{"compound": "triclinic Ca8PtIn2", "space_group": "P-1", "system": "tin substitutional on indium, on 1 of 6 sublattice sites", "method": "SOGGA", "N(E) within ~0.4 eV of E_F [states/eV per atom]": 0.713}
{"compound": "hexagonal Y4ZnN3", "space_group": "P63/mmc", "method": "r²SCAN", "unit-cell parameter a [angstrom]": 3.476, "unit-cell edge length c [angstrom]": 26.29}
{"compound": "rhombohedral PbTaNbV2O11", "space_group": "R3m", "method": "HSE06", "calculated bandgap energy [eV]": 4.0}
{"compound": "tetragonal KScTe4", "space_group": "P4/nbm", "method": "WC", "N(E) within ~0.4 eV of E_F [states/eV per atom]": 0.296}
{"compound": "triclinic Zn2Si33C35", "space_group": "P1", "system": "middle dopant–dopant configuration", "method": "optPBE-vdW", "remark": "doubtful: the moment doesn't fit the electron count, so bands are partly filled on this k-mesh", "total magnetic moment per cell [Bohr magnetons]": 1.28, "maximum spin magnetic moment on a single atom [Bohr magnetons]": 0.171}
{"compound": "Sc6Ag5Sn", "system": "(001) thin film, approximately 7 Å thick, {110} in cubic notation, with copper replacing the outermost silver", "method": "HSEsol", "workfunction [eV]": 3.5}
{"compound": "orthorhombic Au2SnBi (100)", "space_group": "Pmmn", "system": "t_film = 6.6 Å", "method": "HISS+SOC", "remark": "doubtful: it includes the strain energy of another functional's geometry", "surface energy [J m-2]": 0.6}
{"compound": "rhombohedral AsP3", "space_group": "R3m", "method": "HSE06+D3(BJ)", "N(E) within ~0.4 eV of E_F [states/eV per atom]": 0.128}